First-principles data

- Ti(N(CH3)2)3Cp adsorbed on Si-terminated C54-TiSi2(111) precovered with 8.8 Cl per nm², 1.82 nm² cell: rev-vdW-DF2 (remark: this method missed its lab check on clean surfaces; may include a further rebuilding of the surface; it binds differently on the clean surface) change in adsorption energy from the clean surface (positive if weaker) 0.47 eV
- clean Ir(111) surface, Cl atom (in Cl3W; bonded to W) of the adsorbed product of the step WCl4* → WCl3* + Cl* (earlier: WCl5 dissociates at its bond to Cl), θ = 0.98 nm⁻²: PBEsol ΔSCF on r2SCAN+rVV10 geometries (remark: its lab check passed, but had no case like this; the product may have lower forms; a charge-transfer final state, so the main line may lie higher) core-level Cl 2p3/2 binding energy (from the Fermi level, calibrated to one measured line) 197.86 eV